Calculated properties

At the PET-OMAD-S (machine-learned potential) level, Ta5Rh (Cmmm, orthorhombic) (remark: without LO-TO splitting) shows a top zone-centre optical mode of 190 cm⁻¹.
According to DFT-PBEsol, Na2Al2As3 (P2_1/c, monoclinic) (+2.4% equibiaxial strain in (010), other strain components zero) (remark: without LO-TO splitting) has a top zone-centre optical mode of 362 cm⁻¹.